{"formula": "barium hexafluorozirconate", "sg": "No. 225", "xc": "GGA-PBEsol", "formation energy [eV/atom]": -3.83}
{"formula": "CuIr3", "sg": "Cmmm", "xc": "r2SCAN+rVV10", "density of states within about 0.4 eV of the Fermi level [states/eV per atom]": 1.255}
{"formula": "Pd2MgCaGe2", "sg": "No. 164", "xc": "GGA-PBEsol", "bulk modulus [GPa]": 79}
{"formula": "PbZnCu2S2Se2", "sg": "No. 42", "xc": "optB88-vdW", "lowest optical phonon at the zone centre (negative if imaginary) [cm⁻¹]": 56.58}